Computed values

formula & symmetry & functional & remark & result & lab value \\
\hline
rhombohedral TaAgO$_3$ & R3c & PBEsol & - & calculated density 9.350 g/cm^3; mean nearest-neighbour distance 2.056 Å; cell parameter a 5.478 Å; c-axis lattice parameter 13.81 Å; average Ag-site bond length (6 nearest neighbors) 2.587 Å & a = 5.528, c = 13.716 Å (trigonal); TaAgO3 (perovskite type): density 9.244 g/cm³ (X-ray cell volume) \\
GeSn$_3$O$_8$ & Immm & PBEsol & - & calculated density 6.728 g/cm^3; mean nearest-neighbour distance 1.969 Å; cell parameter a 6.257 Å; cell length b 6.617 Å; c-axis lattice parameter 6.638 Å; average Sn-site bond length (6 nearest neighbors) 2.056 Å & - \\
KBiTi2O6 & P4/mmm & PBEsol & - & calculated density 6.208 g/cm^3; mean nearest-neighbour distance 2.096 Å; cell parameter a 5.531 Å; c-axis lattice parameter 3.846 Å; average Bi-site bond length (12 nearest neighbors) 2.702 Å & K0.5Bi0.5TiO3 (alloy, tetragonal, P4mm): density 5.77 g/cm³ (ceramic, 298 K, X-ray density, powder XRD Rietveld) \\
In$_3$AsSb$_2$ & P3m1 & PBEsol & doubtful & calculated density 5.652 g/cm^3 & - \\